{"formula": "TaRuTe2", "sg": "P2/c", "xc": "DFT-r2SCAN", "heat of formation [eV atom⁻¹]": -0.28}
{"formula": "Cs2HfO2(O2)", "sg": "C2/c", "xc": "HSEsol", "heat of formation [eV atom⁻¹]": -2.25}
{"formula": "GdAg15Hg8CdGe7Te16Se16", "sg": "P1", "xc": "r2SCAN+rVV10", "heat of formation [eV atom⁻¹]": -0.21}
{"formula": "Au2Ti4N3", "sg": "P-3m1", "xc": "DFT-r2SCAN", "heat of formation [eV atom⁻¹]": -1.43}
{"formula": "RbAlAs2S5", "sg": "P1", "xc": "DFT-r2SCAN", "heat of formation [eV atom⁻¹]": -0.77}
{"formula": "AuGa15As15I", "sg": "Pm", "xc": "r2SCANh", "heat of formation [eV atom⁻¹]": -0.41}
{"formula": "Y4Te4I", "sg": "I4/m", "xc": "DFT-r2SCAN", "heat of formation [eV atom⁻¹]": -1.57}
{"formula": "Sr3Nb2O7", "sg": "Cmcm", "xc": "DFT-r2SCAN", "heat of formation [eV atom⁻¹]": -3.07}
{"formula": "AcRhGe3", "sg": "I4mm", "xc": "DFT-r2SCAN", "heat of formation [eV atom⁻¹]": -0.77}
{"formula": "CsSc3Te4", "sg": "R-3m", "xc": "DFT-r2SCAN", "heat of formation [eV atom⁻¹]": -1.37}
{"formula": "KRh6B3", "sg": "P-62m", "xc": "DFT-r2SCAN", "heat of formation [eV atom⁻¹]": -0.02}
{"formula": "AgZn7Al7GeP8S8", "sg": "R3m", "xc": "r2SCANh", "heat of formation [eV atom⁻¹]": -0.81}